Computed values

Within r2SCAN, V4WCr5 [P4/mmm, #123] is found to have an elastic constant (C11) of 339 GPa, an elastic constant (C12) of 78.3 GPa, an elastic constant (C13) of 79.7 GPa, an elastic constant (C33) of 308 GPa, an elastic constant (C44) of 49.9 GPa and an elastic constant (C66) of 61.2 GPa.